formula; method; work of separation [J/m²]; shortest distance across [Å]; interface dipole [eV]
Li2S(110)/tetragonal BaTiO3(110); r2SCAN+rVV10; 1.23; 2.01; 1.20